Simulation summary

Formula  Symmetry  Case  Method  Result
HfScP₂  P4/mmm  -  PET-OMAD-S (machine-learned potential)  wavenumber of the lowest-lying optical phonon at the Brillouin zone centre (negative if imaginary) 118.2 cm⁻¹
Cu₃ScO₆  Cmmm  uniaxial strain ε = -1% along [010]  r2SCAN  density of electronic states g(E) within roughly 0.2 eV on either side of the Fermi level 0.654 states/eV per atom; ΔE vs. the undeformed cell 0.889 meV atom⁻¹; applied uniaxial stress (σ > 0 for tension) -2.579 GPa
LiTlTiF6  P312  +3% biaxial strain in the (0001) plane, other dimensions held  HSE06+BSE  Eb (lowest direct exciton) 2.516 eV; lowest bright exciton energy 3.610 eV; index of refraction n at a wavelength of 589 nm accounting for electron-hole attraction 1.741
AlCu₂Ag₂  Imm2  uniaxial strain ε = -2% along [100]  r2SCAN  atomic volume 14.4 A^3/atom
CuSr  P6₃/mmc  -  LDA  formation energy from the elements -0.08 eV per atom
Si₂H₈N₂  P2₁/c  at a pressure of 2 GPa  evGW0@r2SCAN  calculated smallest valence-to-conduction band gap at the same k-point 5.212 eV
Pb2Zn2SSe3  R3m  -  PBEsol  average electron effective mass 0.59 mₑ
CSi₇  P4̄m2  uniaxial strain ε = -3% along [110]  MACE-MPA-0 (machine-learned potential)  atomic volume 17.3 A^3/atom